Calculated properties

formula, symmetry, method, remark, net magnetic moment [μB per atom]
Hf5Rh2In4, Pbam, r2SCAN meta-GGA, -, 0.0
Fe2CuGe2, Pmma, r2SCAN meta-GGA, -, 0.0
Ti3Pd4Zn4, Immm, r2SCAN meta-GGA, -, 0.0
Sr2YSbO6, Fm-3m, r2SCAN meta-GGA, -, 0.0
Li2MgH4, Pbam, r²SCAN+rVV10, -, 0.0
Sb2TeSe2, R-3m, r²SCAN+rVV10, -, 0.0
Hg3CdTe4, P-43m, HSEsol, -, 0.0
MgFeC2, Amm2, DFT (PBEsol), the magnetic order is undecided, 0.0